{"compound": "Ge2SiAs3", "space_group": "C2/m", "method": "HSE06", "computed E_gap [eV]": 1.1}
{"compound": "LiRu2O6", "space_group": "P42/mnm", "method": "r²SCAN", "theoretical density [g/cm3]": 5.42, "E_compound − E_competing phases [meV/atom]": 24, "cohesive energy [eV per atom]": 4.68, "density of states at the Fermi energy [per eV per atom]": 0.53}
{"compound": "népouite (nickel silicate hydroxide)", "space_group": "No. 157", "method": "r²SCAN+U+rVV10", "remark": "the magnetic order is undecided", "net magnetization [μB/atom]": 0.3}
{"compound": "GeO₅Sn₃", "space_group": "No. 4", "method": "r²SCAN", "electron polaron level depth (E_CBM − ε_pol) [eV]": 1.06, "electron self-trapping energy [eV]": 0.05}
{"compound": "CdHgSe₂", "space_group": "No. 113", "method": "r²SCAN+rVV10", "net magnetization [μB/atom]": 0.0}
{"compound": "As₃Ga₅Te₃", "space_group": "No. 8", "method": "r²SCAN", "V/N [Å³ per atom]": 26}
{"compound": "Ga₆NdNi₄", "space_group": "No. 187", "system": "(10-11) surface, no spin", "method": "r²SCAN", "E_surf [J m-2]": 1.4}
{"compound": "Cd₂HgSe₃", "space_group": "No. 9", "method": "the study of doping limits (r²SCAN+rVV10, against HSE06's band edges)", "n-type doping limit below the CBM [eV]": -0.61, "p-type pinning energy relative to the VBM [eV]": -0.06}
{"compound": "PdO₂ (palladium dioxide)", "space_group": "No. 58", "method": "r²SCAN", "formation energy from the elements [eV per atom]": -0.4}
{"compound": "IrNiSi", "space_group": "No. 216", "system": "(210) surface, no spin", "method": "r²SCAN", "WF [eV]": 5.1}
{"compound": "BaKO₄V", "space_group": "No. 62", "method": "r²SCAN", "theoretical density [g/cm3]": 4.07, "E_compound − E_competing phases [meV/atom]": -27, "cohesive energy [eV per atom]": 5.58}
{"compound": "Hf₆N₃Zn", "space_group": "No. 11", "system": "(20-1) surface", "method": "r²SCAN", "WF [eV]": 4.2}